Calculated properties

Ti3Te (Pm-3m) was studied in DFT-PBEsol, where its density ρ equals 6.61 g/cc and its density of states at the Fermi level equals 1.30 per eV per atom.

ordered In0.5Ga0.5S (R3m) was studied in DFT-HSE06, where its calculated energy gap equals 2.0 eV.

Within DFT-r2SCAN, Ag3P16I3 (Pmn2_1) is found to have a volume per atom of 26 Å^3/atom.

PdAsH (Imma) was studied in PBEsol with the coupling to phonons, where its Sommerfeld constant γ equals 2.99 mJ/(mol K²).

calcium squarate (C2/m) was studied in DD-r2SCANH, where its minimum direct energy gap less the fundamental gap with the dielectric-dependent hybrid DD-r²SCANH equals 0.05 eV.

CsK2PdH3 (P4/mmm) was studied in DFT-r2SCAN, where its volume per atom equals 23 Å^3/atom.

Tl3TmU3O12 (R-3m) (temperature: 300) was studied in Boltzmann equation in r2SCAN, where its isotropic average of the lattice thermal conductivity at room temperature at the r2SCAN level equals 3.14 W m-1 K-1, its lattice thermal conductivity along the least conductive direction at room temperature (BTE, r2SCAN) equals 3.07 W m-1 K-1, its highest-to-lowest directional ratio of lattice thermal conductivity κ_l at room temperature obtained by solving the BTE with r2SCAN force constants equals 1.07, its mode-averaged phonon linewidth normalized by frequency at room temperature with the r2SCAN meta-GGA equals 2.6 % and its coherence fraction κ_C/(κ_P + κ_C) at room temperature from r2SCAN BTE calculations equals 17 %.

PdBe5 (F-43m) (wavelength: 633, thickness: 10) was studied in DFT-r2SCAN, where its CIE 1976 colour parameter b* equals 11, its C* equals 11, its solar absorption efficiency of a flat surface equals 51 %, its T_vis (daylight, 10 nm thick film) equals 24 %, its spectral bandwidth of optical hyperbolicity equals 0.00 eV and its polarised reflectance contrast ΔR at 633 nm equals 0 points.

YPd3H (P6_3/mmc) was studied in DFT-r2SCAN, where its electrical resistivity due to phonon scattering at room temperature in the direction of highest conductivity, calculated with r²SCAN equals 4.35 μΩ·cm, its maximum-to-minimum directional resistivity ratio from the r²SCAN functional equals 4.71, its r2SCAN electron-phonon resistivity at 77 K in the Ziman approximation equals 1.58 μΩ·cm, its phonon-limited temperature coefficient of resistivity α (r2SCAN, 300 K) equals 0.372 % per K, its Drude relaxation time at room temperature (r2SCAN) equals 36.5 fs and its unscreened plasma frequency ω_p from the r²SCAN functional equals 3.82 eV.

MgTlIn2 (P4/mmm) was studied in DFT-PBEsol, where its volume per atom equals 25 Å^3/atom.

Within r2SCAN+rVV10, from the optical spectrum, IrTeCl (P4_2/mmc) is found to have a free-carrier plasma energy of 2.05 eV.

LiSm(CO3)2 (R-3) was studied in DFT-HSE06 (remark: 4f levels left out), where its calculated energy gap equals 6.3 eV.

Within PBEsol, harmonic, K2PtO (P4/mmm) is found to have a lowest Γ-point optical phonon frequency (PBEsol, negative if imaginary) of 50 1/cm, a highest Γ-point phonon frequency without LO-TO splitting (PBEsol) of 768 1/cm, a minimum phonon wavenumber over wave vectors that double the unit cell (DFT-PBEsol, negative when imaginary) of 14 1/cm, a largest imaginary phonon frequency from PBEsol (shown as negative, 0 if none) of 0 1/cm, a PBEsol highest phonon frequency ω_max of 768 1/cm and a ⟨ω_ph⟩ from PBEsol of 163 1/cm.

Ag2IrBr6 (P-31m) was studied in vdW-DF3-opt2, where its volume per atom equals 27 Å^3/atom.

SrSbSeF (P21/m) was studied in r2SCAN+rVV10, where its density ρ equals 5.33 g/cc, its decomposition energy (negative if stable) equals 17 meV/atom, its cohesive energy (E_coh) equals 4.31 eV atom⁻¹ and its density of states at the Fermi level equals 0.00 per eV per atom.

Within DFT-r2SCAN, CdReCO6 (P-1) is found to have a volume per atom of 16 Å^3/atom.